## NiMn2N2 [I4/mmm]
r2SCAN results
largest atomic moment: 3.19 μB
magnetisation: 0.00 T
size of the spin polarisation at Fermi level: 0.0 %
lead of parallel spins over the best other order: -152 meV per magnetic atom

## UZrN2 [R-3m]
r2SCAN results
largest atomic moment: 1.64 μB
magnetisation: 0.46 T
size of the spin polarisation at Fermi level: 11 %
lead of parallel spins over the best other order: 13 meV per magnetic atom

## Ti3Fe5Si2 [P4/mbm]
r2SCAN results
remark: the magnetic order is undecided
largest atomic moment: 1.85 μB
magnetisation: 0.33 T
size of the spin polarisation at Fermi level: 51 %
lead of parallel spins over the best other order: 0.0 meV per magnetic atom

## HfRh3C [Pm-3m]
r2SCAN results
largest atomic moment: 0.07 μB
magnetisation: 0.06 T
size of the spin polarisation at Fermi level: 9 %
lead of parallel spins over the best other order: 1 meV per magnetic atom